{"compound": "gaseous Ta(NEt2)", "system": "name: (diethylamido)tantalum", "method": "ωB97M-V//ωB97X-D3(BJ)", "negative-ion energy change on relaxing from the neutral's geometry [eV]": -0.06}
{"compound": "gaseous FeF(CO)4", "system": "name: tetracarbonylfluoroiron", "method": "ωB97M-V//ωB97X-D3(BJ)", "negative-ion energy change on relaxing from the neutral's geometry [eV]": -0.81}
{"compound": "gaseous VO2", "system": "name: vanadium dioxide", "method": "ωB97M-V//ωB97X-D3(BJ)", "remark": "not a one-electron transition, so may not be a spectrum's first strong band", "negative-ion energy change on relaxing from the neutral's geometry [eV]": -0.07}
{"compound": "gaseous Ru(OAc)", "system": "name: (acetato)ruthenium", "method": "ωB97M-V//ωB97X-D3(BJ)", "remark": "not a one-electron transition, so may not be a spectrum's first strong band", "negative-ion energy change on relaxing from the neutral's geometry [eV]": -0.10}
{"compound": "gaseous FeH(CO)", "system": "name: carbonylhydridoiron", "method": "ωB97M-V//ωB97X-D3(BJ)", "remark": "spin-contaminated", "negative-ion energy change on relaxing from the neutral's geometry [eV]": -0.14}
{"compound": "gaseous MoO2Me", "system": "name: methyldioxomolybdenum", "method": "ωB97M-V//ωB97X-D3(BJ)", "remark": "a ground state's spin is unsure", "negative-ion energy change on relaxing from the neutral's geometry [eV]": -0.36}
{"compound": "gaseous AsI2", "system": "name: arsenic diiodide", "method": "ωB97M-V//ωB97X-D3(BJ)", "remark": "a ground state's spin is unsure", "negative-ion energy change on relaxing from the neutral's geometry [eV]": -0.16}
{"compound": "gaseous Cu(OH)(Me-amd)", "system": "name: (N,N'-dimethylacetamidinato)(hydroxo)copper", "method": "ωB97M-V//ωB97X-D3(BJ)", "anion energy change on relaxation from the neutral geometry (with rearrangement) [eV]": -1.18}
{"compound": "gaseous Hf(NCO)", "system": "name: (isocyanato)hafnium", "method": "ωB97M-V//ωB97X-D3(BJ)", "negative-ion energy change on relaxing from the neutral's geometry [eV]": -0.10}
{"compound": "gaseous RhOBr2", "system": "name: dibromooxorhodium", "method": "ωB97M-V//ωB97X-D3(BJ)", "remark": "spin-contaminated", "negative-ion energy change on relaxing from the neutral's geometry [eV]": -0.58}
{"compound": "gaseous VCl", "system": "name: vanadium monochloride", "method": "ωB97M-V//ωB97X-D3(BJ)", "negative-ion energy change on relaxing from the neutral's geometry [eV]": -0.05}
{"compound": "gaseous MnMe(CO)2", "system": "name: dicarbonyl(methyl)manganese", "method": "ωB97M-V//ωB97X-D3(BJ)", "remark": "spin-contaminated", "negative-ion energy change on relaxing from the neutral's geometry [eV]": -0.37}